DFT results

Ag4SiGeTe6 (space group Cm) was studied in WC (remark: doubtful: it includes the strain energy of another functional's geometry), where its formation energy from the elements equals 0.06 eV per atom. MnRu5 (space group P2/m) was studied in PET-OMat-S (machine-learned potential), where its formation energy from the elements equals 0.10 eV per atom. RhCoZnSn (space group F-43m) was studied in r2SCAN (remark: doubtful: it includes the strain energy of another functional's geometry), where its formation energy from the elements equals -0.19 eV per atom. Within r2SCAN, KAgCO3 (space group Pcca) is found to have a formation energy from the elements of -1.45 eV per atom. Within PET-OMAD-S (machine-learned potential), CuTaNbSb3 (space group I212121) is found to have a formation energy from the elements of -0.18 eV per atom. Within WC, Mg2NH (space group Fd-3m) (remark: doubtful: it includes the strain energy of another functional's geometry) is found to have a formation energy from the elements of -0.59 eV per atom. Within HSE06, Sr4Te3 (space group R-3m) (remark: doubtful: it includes the strain energy of another functional's geometry) is found to have a formation energy from the elements of -1.62 eV per atom. Within MACE-MPA-0 (machine-learned potential), FeIr2Ni8 (space group C2/m) is found to have a formation energy from the elements of -0.02 eV per atom. Sc3Zn4SnSi (space group P-6) was studied in MACE-MPA-0 (machine-learned potential), where its formation energy from the elements equals -0.48 eV per atom. InAl2NAs2 (space group Cm) was studied in LDA (remark: doubtful: it includes the strain energy of another functional's geometry), where its formation energy from the elements equals -0.54 eV per atom. RuIr2Co9 (space group P-6m2) was studied in MACE-MPA-0 (machine-learned potential), where its formation energy from the elements equals 0.07 eV per atom. Within r2SCAN, GaB4P4Sb (space group I-4) is found to have a formation energy from the elements of -0.24 eV per atom. Mg2AgInS4 (space group I-42m) was studied in r2SCAN, where its formation energy from the elements equals -1.13 eV per atom. Within PBEsol, Ag2Nb2Se5S (space group Amm2) is found to have a formation energy from the elements of -0.61 eV per atom. marcasite-type ruthenium diphosphide was studied in MACE-MPA-0 (machine-learned potential), where its formation energy from the elements equals -0.63 eV per atom. Fe2Ge (space group P-62m) was studied in PBEsol, where its formation energy from the elements equals -0.12 eV per atom. Cd3Zn3S2TeSe3 (space group Pm) was studied in PBEsol, where its formation energy from the elements equals -0.58 eV per atom. Within r2SCAN, MgHgZn4Te6 (space group P3m1) is found to have a formation energy from the elements of -0.56 eV per atom. Ge8S3SeTe4 (space group Cm) was studied in LDA (remark: doubtful: it includes the strain energy of another functional's geometry), where its formation energy from the elements equals -0.18 eV per atom. Within LDA, In3AlAs4 (space group P3m1) (remark: doubtful: it includes the strain energy of another functional's geometry) is found to have a formation energy from the elements of -0.25 eV per atom. PtAu (space group P63/mmc) was studied in LDA (remark: doubtful: it includes the strain energy of another functional's geometry), where its formation energy from the elements equals 0.07 eV per atom. In2Al3Sb5 (space group I-4m2) was studied in AM05 (remark: doubtful: it includes the strain energy of another functional's geometry), where its formation energy from the elements equals -0.10 eV per atom. Within OFR2, LaPt3B (space group P4mm) (remark: doubtful: it includes the strain energy of another functional's geometry) is found to have a formation energy from the elements of -0.95 eV per atom. Within TPSS, iridium diphosphide (space group P21/c) (remark: doubtful: it includes the strain energy of another functional's geometry) is found to have a formation energy from the elements of -0.66 eV per atom.